When neutral Ag on the Ga site (AgGa) in GaCu2AgS4 in Pmn21 (supercell size: 32 atoms, reference: pure elements) is calculated with hybrid DFT (HSE06) (remark: doubtful: it includes the strain energy of another functional's geometry), the formation energy E_f is 3.3 eV.